DFT results

| formula | space group | system | method | remark | energy of substitution [eV] |
|---|---|---|---|---|---|
| Mg₄NbRh₅ | P4/mmm | zirconium-on-niobium substitution, 1 in every 4 substituted | HSE06 | - | -1.07 |
| alpha-B | R3̄m | substitutional iron (6-fold site), 1 in every 48 substituted | rSCAN | doubtful: it includes the strain energy of another functional's geometry | 3.79 |
| NaAgO | Cmme | Mg substituting for Ag, 1 in 8 | LDA | doubtful: it includes the strain energy of another functional's geometry | -1.61 |
| wurtzite ZnTe | P63mc | Fe substituting for Zn, 1 in 18 | r²SCAN | doubtful: the run may have ended in a false, metastable or unconverged electronic or spin state | 1.48 |
| RbLi₂BiCl₆ | R3̄ | antimony-on-bismuth substitution, 1 in every 4 substituted | HSE06 | - | 0.69 |
| FrRbMnF₅ | Pmmm | germanium-on-manganese substitution, 1 in every 4 substituted | PBEsol | - | 0.68 |
| YSc₆InN₈ | C2/m | carbon-on-nitrogen substitution (next to 4 Sc and 2 Y), 1 in every 16 substituted | SevenNet-0+D3(BJ) (machine-learned potential) | - | 3.59 |
| MgPt2 | I41/amd | Zn substituting for Mg, 1 in 8 | MACE-MPA-0 (machine-learned potential) | - | 0.79 |